{"formula": "amorphous Al2O3 surface bearing 7.2 OH groups per nm²", "case": "reaction O-H* + MoO2Cl2 → O-MoO2Cl* + HCl at a full inhibitor layer of trichloro(propyl)silane (bound by Si(nPr)Cl3 + H* → SiC3H7Cl2* + HCl; 2.7 per nm²), cell footprint 1.11 nm², gas pressure set to 10 Pa", "xc": "transition-state theory on rev-vdW-DF2//r²SCAN+rVV10", "remark": "not checked against measurements; from a constrained structure, not a true saddle; one patch of a glass that a learned potential made; the slab has a lower form; with estimated vibrations", "Arrhenius E_a of the reaction from the adsorbed state at 400 °C [eV]": 1.05, "log10 of the first-order rate constant for reaction of the adsorbed species, in s⁻¹, at 400 °C": 3.6, "decadic logarithm of the reaction probability per incident molecule at 400 °C": -9.3}